Compound; Space group; System; Functional; Remark; Magnetization M [μB/atom]
(100)-oriented monoclinic Co₂Ni₃Al₂ surface; C2/m; slab thickness = 11.2 Å; AM05; -; 0.4
(001)-oriented monoclinic CrRh₂Te₄ surface; C2/m; slab thickness = 11.8 Å; HSE06 hybrid DFT; -; 0.5
cubic BaPbFeNbO₆; F4̄3m; -; SCAN0; -; 0.5
rhombohedral NaDySe₂; R3̄m; -; HSE06 hybrid DFT; -; 1.2
(110)-oriented cubic VRhSb surface; F4̄3m; slab thickness = 4.2 Å; HSE06 hybrid DFT; -; 0.6
RuCoNiAl; -; thin (100)-oriented layer, around 7 Å in thickness; HSE06 hybrid DFT; -; 0.9
tetragonal FePt₄; I4/m; -; DFT (PBEsol); -; 0.8
(112̄0)-oriented trigonal U₂AsN₂ surface; P3̄m1; slab thickness = 7.6 Å; TM; -; 0.6
orthorhombic MnCoSi; Pnma; -; r2SCAN meta-GGA; -; 1.3
(110)-oriented tetragonal CrMn₂Co surface; P4/mmm; slab thickness = 8.1 Å; DFT-LDA; doubtful; 1.1
(100)-oriented orthorhombic CrIr surface; Cmmm; slab thickness = 8.6 Å; r2SCAN meta-GGA; doubtful; 0.6
tetragonal Fe₅Pt₄Pd; P4/mmm; -; HSE06 hybrid DFT; -; 1.8
BaRhTeO6; -; (11-20) film, about 8 Å thick (on the ordered crystal's own axes), with Se for the outermost O; r2SCAN meta-GGA; doubtful: the cell isn't fully relaxed; 0.1
Mn2CoAl2B2; Cmmm; (100) surface, 4.3 Å film; HSE06 hybrid DFT; -; 1.1
(101̄0)-oriented trigonal Mn₂AlO₆ surface; P3̄1m; slab thickness = 16.3 Å; DFT (PBEsol); -; 0.6
RuAg6IrPd; Imm2; -; TM; -; 0.3
(100)-oriented tetragonal FeCoNi₃ surface; I4mm; slab thickness = 4.9 Å; r2SCAN meta-GGA; -; 1.5
CoCrP2; Pmc21; -; WC; -; 0.2
(001)-oriented tetragonal HfFeGe surface; I4/mmm; slab thickness = 19.7 Å; optB86b-vdW; -; 0.6
(100)-oriented monoclinic Mg₄NiO₅ surface; C2/m; slab thickness = 17.1 Å; HISS; -; 0.2
(001)-oriented orthorhombic MoFe₂B₄ surface; Immm; slab thickness = 6.3 Å; DFT (PBEsol); -; 0.5
VPd₃; -; thin (111)-oriented layer, ≈11 Å thick, Pd → Ni substitution at the outermost Pd sites; DFT (PBEsol); -; 0.2
FeNi₂; -; thin (001)-oriented layer, ≈9 Å thick, Fe → Pt substitution at the outermost Fe sites; DFT (PBEsol); -; 1.0
(101̄1)-oriented rhombohedral Nb₇Fe₆ surface; R3̄m; slab thickness = 12.6 Å; DFT (PBEsol); -; 0.5